Calculated properties

| Crystal | Space group | System | Functional | Electron affinity [eV] |
|---|---|---|---|---|
| CdHgZnS3 | P3m1 | (11-20) surface, 8.0 Å film | DFT (PBE) | 4.39 |